Compound & Space group & System & Theory & Remark & Magnetic moment [μB/atom] \\
\hline
rhombohedral MoSrF$_{6}$ & R$\bar{3}$, no. 148 & - & r2SCAN meta-GGA & - & 0.25 \\
rhombohedral MoKCl$_{6}$ & R$\bar{3}$, no. 148 & - & DFT (PBEsol) & - & 0.12 \\
Fr2MoOI5 & I4mm & - & r2SCAN meta-GGA & not the ground state & 0.11 \\
orthorhombic Ni$_{2}$PtFe & F222, no. 22 & - & HSE06 hybrid DFT & - & 1.40 \\
rhombohedral V$_{4}$SeS$_{7}$ & R3m, no. 160 & - & rVV10 & - & 0.20 \\
monoclinic MnCd$_{2}$I$_{5}$Cl & Cm, no. 8 & -1.5% [100] uniaxial strain & rVV10 & - & 0.56 \\
tetragonal MnCuYGe$_{2}$ & I$\bar{4}$m2, no. 119 & +1.5% [110] uniaxial strain & r2SCAN+rVV10 & - & 0.74 \\
WIrTiAl & F-43m & on the lattice of NbIrTiAl & OFR2 & - & 0.35 \\
Ni9Cu2Ag & C2/m & - & DFT (PBEsol) & doubtful: it relaxed to a cell whose proportions differ from the given one's by over 8% & 0.41 \\
Cu2NiSiO4 & P2/m & +1.6% uniaxial strain along [001] & HSE06 hybrid DFT & - & 0.25 \\
tetragonal MnRb$_{2}$F$_{5}$Br & I4mm, no. 107 & - & PBEsol+U & - & 0.33 \\
LuCoPO & P4/nmm & -1.5% biaxial strain in the (001) plane & DFT (PBEsol) & - & 0.09 \\
hexagonal Mn$_{3}$N & P6$_{3}$22, no. 182 & - & HSE06 hybrid DFT & not the ground state & 3.01 \\
tetragonal Pb$_{2}$Mn & I4/mcm, no. 140 & - & MS1 & - & 0.00 \\
hexagonal Al$_{3}$Li$_{2}$NiY$_{3}$ & P$\bar{6}$2m, no. 189 & - & optB86b-vdW & - & 0.00 \\
VSnSSe3 & Cm & - & HSE06+D3(BJ) & - & 0.17 \\